| crystal | space group | functional | remark | result |
|---|---|---|---|---|
| LiLuF₄ | I4₁/amd | r2SCAN meta-GGA | - | energy above the convex hull of competing phases 30 meV atom⁻¹ |
| LaSi₂ | P6/mmm | r2SCAN meta-GGA | - | energy above the convex hull of competing phases 33 meV atom⁻¹; Fermi-level density of states 0.69 per eV per atom |
| InSi₂P | Pmn2₁ | r2SCAN+rVV10 | - | energy above the convex hull of competing phases 60 meV atom⁻¹; cohesion energy 4.07 eV atom⁻¹ |
| TaW | Imma | r2SCAN meta-GGA | - | energy above the convex hull of competing phases -3 meV atom⁻¹; Fermi-level density of states 0.68 per eV per atom |
| Zn₄In₁₅GaO₄N₁₆ | P1 | r2SCAN+rVV10 | - | energy above the convex hull of competing phases 31 meV atom⁻¹ |
| Sc₃Hf₆Ir₆PdPt₂Bi₃Sb₆ | Imm2 | r2SCAN meta-GGA | - | energy above the convex hull of competing phases 13 meV atom⁻¹; cohesion energy 5.86 eV atom⁻¹ |
| LaBiO₂Te | Cmcm | r2SCAN+rVV10 | with spin-orbit coupling | energy above the convex hull of competing phases 57 meV atom⁻¹ |
| CsRb₄SnP₃ | P2₁/c | r2SCAN+rVV10 | - | energy above the convex hull of competing phases 17 meV atom⁻¹; cohesion energy 2.50 eV atom⁻¹ |
| Ni3Sb | I4/mmm | r2SCAN meta-GGA | - | energy above the convex hull of competing phases 20 meV atom⁻¹ |
| Ni₃Pt₃Rh₄Ir₂O₁₈ | P3 | r2SCAN+U | - | energy above the convex hull of competing phases 120 meV atom⁻¹ |
| CaTa₂S₄ | Pnnm | r2SCAN meta-GGA | with spin-orbit coupling | energy above the convex hull of competing phases 43 meV atom⁻¹ |
| SrMg(TeO₃)₂ | Pnma | r2SCAN meta-GGA | - | energy above the convex hull of competing phases 17 meV atom⁻¹ |
| MgGa₆Al₅Nb₃O₂₄ | Cm | r2SCAN meta-GGA | - | energy above the convex hull of competing phases 44 meV atom⁻¹; cohesion energy 5.87 eV atom⁻¹ |
| Cs₂Te₂S | Pnma | r2SCAN+rVV10 | - | energy above the convex hull of competing phases 15 meV atom⁻¹ |
| SnGeTe₂ | R3m | r2SCAN meta-GGA | with spin-orbit coupling | energy above the convex hull of competing phases 31 meV atom⁻¹ |
| Li₃MgNiO₂F₃ | P4/nmm | r2SCAN meta-GGA | - | energy above the convex hull of competing phases 30 meV atom⁻¹; cohesion energy 4.65 eV atom⁻¹ |
| Ag₄ZnP₁₂ | P2₁ | r2SCAN meta-GGA | - | energy above the convex hull of competing phases 22 meV atom⁻¹ |
| LuSe₂ | Immm | vdW-DF-cx | - | energy above the convex hull of competing phases 25 meV atom⁻¹; Fermi-level density of states 0.31 per eV per atom |
| Cs₂Rb₂Se | R-3m | r2SCAN meta-GGA | - | energy above the convex hull of competing phases 58 meV atom⁻¹; Fermi-level density of states 0.41 per eV per atom |